First-principles data

1. Si9C [R3m]: r²SCAN+rVV10+SOC volume 18.1 Å³ per atom
2. chalcopyrite ZnGeP2 [I-42d]: HSE06 calculated smallest direct gap 2.066 eV [expt.: smallest direct gap 2.37 eV (chalcopyrite, 300 K, A transition, pseudodirect material)]
3. HfIr2Zn [Fm-3m, No. 225]: r2SCAN formation energy -0.80 eV per atom
4. Ti3W3Si4 [Amm2]: PET-OMAD-S (machine-learned potential) volume 14.3 Å³ per atom
5. α-Li2O, +1.6% uniaxial strain parallel to [110]: LDA energy relative to the unstrained cell 0.848 meV/atom, uniaxial stress, positive in tension 2.706 GPa
6. WAlO4 [C2/m, No. 12], +0.5% equibiaxial strain in (010): r2SCAN lowest optical phonon at the zone centre (negative if imaginary) 157.3 cm⁻¹
7. SrGaN [P4/nmm, No. 129], -2% uniaxial strain parallel to [100]: optB88-vdW density of states within about 0.2 eV of the Fermi level 0.167 states/eV per atom, energy relative to the unstrained cell 2.149 meV/atom, uniaxial stress, positive in tension -1.942 GPa
8. NaBVO4 [I-4]: HSE06 volume 12.2 Å³ per atom